r²SCAN run on underdense amorphous InGaZnO4 of density 5.24 g/cm³, Zn atom (bonded to 4 O; 3.49 Å from the defect) at an O vacancy holding one H (charge -1; as H on metal; the missing O was bonded to 1 Ga and 2 Zn; nearest metals Zn at 1.3 Å, Zn at 1.6 Å, Ga at 1.7 Å, In at 3.1 Å and Zn at 3.5 Å) (remark: not checked against measurements; a learned potential made the glass; metals trap two of the electrons, and in HSE06 such forms are almost never as stable as charge +1; without the cell's charged background, about 0.2 eV higher per unit of positive charge; with the core hole its sign may differ) finished: initial-state zinc 1s core-electron binding energy minus its mean value in the film without defects = -0.26 eV, defect-induced initial-state shift in the Zn 1s binding energy of the same atom = 0.04 eV
r2SCAN+rVV10 run on tetragonal (P42/nmc) ZrO2 with N on 1.56% of the anion sites and F on 1.56% of the anion sites, stress-free, Zr32O62NF cell finished: effective coordination of Zr atoms = 6.7, mean bond distance of Zr to its bonded neighbours = 2.156 angstrom, effective coordination of O atoms = 3.3, mean bond distance of O to its bonded neighbours = 2.156 angstrom, effective coordination of N atoms = 3.8, mean bond distance of N to its bonded neighbours = 2.114 angstrom
rev-vdW-DF2 run on Cl-substituted tetragonal MoSi2(110) (one Mo site, 4.6 Å below the Mo/Si-terminated surface), Cl relaxes off the site finished: height of Cl relative to the top atomic plane of the clean surface = -4.03 angstrom, distance of Cl from the ideal lattice position = 0.92 angstrom, Cl–Si nearest-neighbour distance = 2.33 angstrom, Cl–Mo nearest-neighbour distance = 2.54 angstrom, net charge on chlorine (Bader partitioning) = -0.88 e, largest atomic displacement in the host lattice = 0.49 angstrom
r2SCAN+rVV10 run on AlMe2Cl adsorbed on fluorinated bixbyite Y2O3(111), with 9.3 F per nm², coverage 0.52 per nm², intact (remark: one of several forms of this termination) finished: q_ads (Bader, net) = 0.04 e, adsorption-induced vacuum level shift = 0.51 eV
r2SCAN+rVV10 run on α-PbO2-type TiO2 with 2 La substituted for Ti and 1 O vacancy per 8 formula units, lowest arrangement found, stress-free, space group P1 (remark: not checked against measurements; the α-PbO2-type cell is probably only metastable; the α-PbO2-type cell is partly reconstructed; the α-PbO2-type cell's phonons weren't tested) finished: average Ti–ligand bond length = 1.911 angstrom, Ti-site ECoN = 4.9, average La–ligand bond length = 2.458 angstrom, La-site ECoN = 7.2
harmonic transition-state theory on RPBE//rev-vdW-DF2 run on reaction Ru(C6H6)(chd)* → Ru(chd)* + C6H6* on Ru(0001) precovered with 7.5 H per nm², 1.59 nm² cell, chd: 1,3-cyclohexadiene (remark: the path may rise further; any barrier to entering the layer is left out; only an estimate, as no saddle converged; may be too fast, as any rise to the separated fragments isn't counted) finished: log10 of the reactive sticking coefficient at 300 °C, neglecting site blocking by the layer = -18.4
r2SCAN-D4//ωB97X-D3(BJ) run on gas-phase dissociation Nb(O)Me2 → Nb(O)Me + CH3 (remark: not checked against measurements) finished: bond cleavage energy at 0 K = 2.85 eV
r2SCAN+rVV10 run on HBr/AlN(10-10) adsorption system with a bare substrate, coverage 1.08 per nm², intact (remark: at best metastable, as a reacted form is lower in r2SCAN+rVV10) finished: q_ads (Bader, net) = -0.04 e, adsorption-induced vacuum level shift = -0.63 eV
GGA-PBEsol run on adsorbed Al atom on the mixed Al–Zr termination of L1_2-ordered Al3Zr(111), ideal cut (remark: the same calculation in r2SCAN missed its lab check on pure metals' adatoms) finished: activation energy for migration = 0.32 eV, sum of formation and migration energies for diffusion, stoichiometric composition at 300 °C = 1.31 eV
RPBE + defect scattering theory run on titanium disilicide in Cmcm, substitutional F (F_Si) in the off-centre configuration, the 4c Si site whose nearest neighbor is Si at 2.51 Å (remark: not checked against measurements) finished: Δρ_0,avg/c in the dilute limit = 58.6 μΩ cm per at.%
HISS run on β-trisilicon tetranitride, interstitial nitrogen, net spin 1 μB at charge -2 and 0 μB at charge -3, in a metastable form at charge -2 (remark: one charge is never the lowest (negative U); an unsure charge correction; from an extrapolated curve; such barriers missed their lab check, and real ones can be far lower) finished: classical h⁺ capture barrier (CCD curve crossing, q_initial = -3) = 0.70 eV
GGA-PBEsol run on low-cristobalite SiO2(101) (single-silanol coverage: 4.9 nm⁻²), band of the Si-O stretch of OH bonded to Si (mixed with the bend of OH bonded to Si; motion of the slab's own bonds; one mode per cell) at the reacting site before the step Hf-O-H* + SiH3(NiPr2) → Hf-O-SiH3* + HNiPr2 (earlier: HfCl4 binds at O-H and loses Cl as HCl, then H2O replaces the grafted group's Cl with OH, releasing HCl (three times)), 1.6 nm² cell finished: average length of the bonds undergoing the stretching vibration = 1.621 angstrom